Calculated properties

[TASK] SnSi3C2Ge2 (space group Fmm2, No. 42) (remark: doubtful): density of states within about 0.4 eV of the Fermi energy = 0.203 states/eV per atom
[HISS] TiTaRu2 (space group Cmmm, No. 65), manganese atom occupying a ruthenium lattice site (Mn_Ru) (site 1 of 2), substituted fraction x = 1/12: density of states within about 0.4 eV of the Fermi energy = 0.343 states/eV per atom
[HSE06] Sn6CGe5 (space group P1, No. 1), bismuth atom occupying a tin lattice site (Bi_Sn) (site 6 of 6), substituted fraction x = 1/12: density of states within about 0.4 eV of the Fermi energy = 0.164 states/eV per atom
[HSE06] Pd2Zn3 (space group R-3m, No. 166), indium atom occupying a zinc lattice site (In_Zn) (next to 6 Pd and 8 Zn), substituted fraction x = 1/21: density of states within about 0.4 eV of the Fermi energy = 0.188 states/eV per atom
[r2SCAN] D022 Pd3In, rhenium atom occupying an indium lattice site (Re_In), substituted fraction x = 1/8: density of states within about 0.4 eV of the Fermi energy = 0.532 states/eV per atom
[WC] ZrAuAl2 (space group P4/mmm): density of states within about 0.4 eV of the Fermi energy = 0.402 states/eV per atom
[PBEsol] Pt6Te7I (space group Cm, No. 8), closely spaced impurity pair: density of states within about 0.4 eV of the Fermi energy = 0.350 states/eV per atom
[mBEEF] B2 CoAl, arsenic atom occupying an aluminum lattice site (As_Al), substituted fraction x = 1/16: density of states within about 0.4 eV of the Fermi energy = 0.390 states/eV per atom, DOS spin polarization near E_F = 54.41 %, net spin magnetic moment per cell = 5.138 μ_B, maximum site-projected spin moment = 0.443 μ_B
[LDA] Rh3NiZn4 (space group P4/mmm), Ga substituting for Zn (14-fold site), 25% Ga: density of states within about 0.4 eV of the Fermi energy = 0.478 states/eV per atom
[HSE06+D3(BJ)] TiTe (space group P4/nmm, No. 129): density of states within about 0.4 eV of the Fermi energy = 0.493 states/eV per atom
[rev-vdW-DF2] Ta2MoSe4Te2 (space group P3m1, No. 156): density of states within about 0.4 eV of the Fermi energy = 0.627 states/eV per atom
[PBEsol] Cu6ZnO8 (space group Fm-3m, No. 225), manganese atom occupying a zinc lattice site (Mn_Zn), substituted fraction x = 1/4: density of states within about 0.4 eV of the Fermi energy = 0.434 states/eV per atom, DOS spin polarization near E_F = -0.55 %, maximum site-projected spin moment = 3.151 μ_B
[PBEsol] La2Pt4GeSi3 (space group P-4m2, No. 115): density of states within about 0.4 eV of the Fermi energy = 0.510 states/eV per atom
[HSEsol] Y4PdAg2Ga (space group R-3m, No. 166): density of states within about 0.4 eV of the Fermi energy = 0.508 states/eV per atom
[r²SCAN+D3(BJ)] ordered Sn0.6Ge0.4 (space group I-4m2, No. 119): density of states within about 0.4 eV of the Fermi energy = 0.062 states/eV per atom
[BEEF-vdW] 1T-NbSe2 (space group P-3m1), Sr substituting for Nb, 1 in 9: density of states within about 0.4 eV of the Fermi energy = 0.505 states/eV per atom
[PBEsol] Zr6FeGa2 (space group P-62m, No. 189) (remark: doubtful: the average over energy may be far from the value at the Fermi level itself, and can even change the other way): density of states within about 0.4 eV of the Fermi energy = 1.058 states/eV per atom
[r²SCAN+SOC] Sn2Si5 (space group P1, No. 1), aluminum atom occupying a silicon lattice site (Al_Si) (site 10 of 10), substituted fraction x = 1/20: density of states within about 0.4 eV of the Fermi energy = 0.116 states/eV per atom
[HSE06] AuCu3-type NpPd3, zinc atom occupying a palladium lattice site (Zn_Pd), substituted fraction x = 1/24: density of states within about 0.4 eV of the Fermi energy = 0.206 states/eV per atom, net spin magnetic moment per cell = 0.000 μ_B, maximum site-projected spin moment = 3.648 μ_B
[PBEsol] IrGe2 (space group Fm-3m, No. 225): density of states within about 0.4 eV of the Fermi energy = 0.441 states/eV per atom
[r2SCAN] HfPd6Al (space group P4/mmm, No. 123), tantalum atom occupying a hafnium lattice site (Ta_Hf), substituted fraction x = 1/4: density of states within about 0.4 eV of the Fermi energy = 0.367 states/eV per atom
[r2SCAN] Zn2IrPd5 (space group Cmmm, No. 65): density of states within about 0.4 eV of the Fermi energy = 0.837 states/eV per atom
[MS1] Sr4Pd5Zn3 (space group P-6m2, No. 187), copper atom occupying a palladium lattice site (Cu_Pd) (site 2 of 4), substituted fraction x = 1/15: density of states within about 0.4 eV of the Fermi energy = 0.405 states/eV per atom
[HISS] BaPtSnGe2 (space group I4mm): density of states within about 0.4 eV of the Fermi energy = 0.293 states/eV per atom
[r²SCAN-L] SrAg5 (space group F-43m, No. 216), zirconium atom occupying a strontium lattice site (Zr_Sr), substituted fraction x = 1/4: density of states within about 0.4 eV of the Fermi energy = 0.456 states/eV per atom
[HSE12s+SOC] HfBi2 (space group P4/nmm) (remark: doubtful): density of states within about 0.4 eV of the Fermi energy = 0.319 states/eV per atom
[N12] WCoPt2 (space group I4/mmm, No. 139), hafnium atom occupying a tungsten lattice site (Hf_W), substituted fraction x = 1/9: density of states within about 0.4 eV of the Fermi energy = 1.025 states/eV per atom, DOS spin polarization near E_F = -23.83 %, net spin magnetic moment per cell = 4.746 μ_B, maximum site-projected spin moment = 0.899 μ_B
[r²SCAN+SOC] Ti2Sn (space group P63/mmc, No. 194), silicon atom occupying a titanium lattice site (Si_Ti) (11-fold site), substituted fraction x = 1/24: density of states within about 0.4 eV of the Fermi energy = 0.815 states/eV per atom
[r²SCAN+D3(BJ)] ordered Hf0.5Ti0.5Se2 (space group P2/m, No. 10), tantalum atom occupying a titanium lattice site (Ta_Ti), substituted fraction x = 1/4: density of states within about 0.4 eV of the Fermi energy = 0.327 states/eV per atom
[HSE06] LaPd6Bi (space group P4/mmm, No. 123): density of states within about 0.4 eV of the Fermi energy = 0.289 states/eV per atom
[GFN1-xTB (tight binding)] GeSi3C3Sn (space group P3m1): density of states within about 0.4 eV of the Fermi energy = 0.119 states/eV per atom
[r2SCAN] La2Zn4InGa3 (space group P-4m2, No. 115), neutral zinc-site vacancy (V_Zn) (site 1 of 3), simulation box of 30 atoms: density of states within about 0.4 eV of the Fermi energy = 0.333 states/eV per atom